Within MACE-MPA-0 (machine-learned potential), Na5CuN2 (I4/mmm) (+0.5% uniaxial strain along [001]) is found to have an elastic strain energy of 0.157 meV/atom and an axial stress under uniaxial loading (tensile positive) of 0.425 GPa.
Within SOGGA, 4H-Ge (+2% [0001] uniaxial strain) is found to have an elastic strain energy of 3.432 meV/atom and an axial stress under uniaxial loading (tensile positive) of 2.588 GPa.
Within r²SCAN, Y$_{4}$N$_{2}$STe$_{2}$ (C2/m) (-1.6% [001] uniaxial strain) is found to have an elastic strain energy of 0.951 meV/atom and an axial stress under uniaxial loading (tensile positive) of -0.706 GPa.
In3Ga3P2As4 (P3m1) (+0.8% biaxial strain in the (11-20) plane) was studied in SG4, where its elastic strain energy equals 1.013 meV/atom and its mean in-plane stress σ$_{∥}$ (positive = tensile) equals 0.889 GPa.
NiPdGe$_{2}$ (P2$_{1}$/m) (-3.6% [001] uniaxial strain) was studied in GGA-PBEsol (remark: doubtful), where its elastic strain energy equals 6.711 meV/atom.
Within MACE-MPA-0 (machine-learned potential), Tl$_{3}$AgAu$_{2}$Ca$_{3}$ (P-62m) (biaxial ε$_{∥}$ = +3%, (0001) plane) is found to have an elastic strain energy of 7.025 meV/atom and a mean in-plane stress σ$_{∥}$ (positive = tensile) of 1.513 GPa.
Within PET-OMat-S (machine-learned potential), Cu$_{3}$As$_{2}$O$_{8}$ (P-1) (-2.25% strain along the [100] axis, no transverse cell relaxation) (remark: not the ground state) is found to have an elastic strain energy of 2.575 meV/atom and an axial stress under uniaxial loading (tensile positive) of -2.851 GPa.
RhScBaO$_{6}$ (P-31c) (biaxial ε$_{∥}$ = -1%, (0001) plane) was studied in GGA-PBEsol (remark: doubtful), where its elastic strain energy equals 3.946 meV/atom and its mean in-plane stress σ$_{∥}$ (positive = tensile) equals -1.246 GPa.